bare AlN(10-10), band of the rock of CH3 bonded to N (the higher in wavenumber of 2 such; 4 modes per cell) at the reacting site after the step Hf(NMe2)4 → Hf(NMe2)3* + NMe2*, 0.9 nm² cell | rev-vdW-DF2 (remark: the product may have lower forms) | harmonic wavenumber (intensity-weighted mean) 1224 cm-1